Simulation summary

formula & space group & case & functional & remark & result \\
\hline
ordered Rb$_{0.5}$K$_{0.5}$Au$_{3}$S$_{2}$ & Cm, monoclinic & - & rSCAN & - & calculated band gap 1.52 eV \\
B$_{2}$O$_{3}$ & R-3c, rhombohedral & biaxially strained by +1% in the (0001) plane & r2SCAN+rVV10 & doubtful & hole mass (harmonic mean over directions) 1.907 m_e \\